clean W(110), surface W atom (bonded to 10 W, and to 2 C of the adsorbate; 0.1 Å above the adsorbate-free surface's top heavy atom) beside reacted thiophene (split into C4H4 (on W) and S (on W)), surface coverage 0.88 nm⁻²; r2SCAN+rVV10 (remark: other products may be lower); shortest bond length W-W 2.72 Å; longest bond length W-W 3.19 Å; shortest bond length W-C (to the adsorbate) 2.27 Å; longest bond length W-C (to the adsorbate) 2.65 Å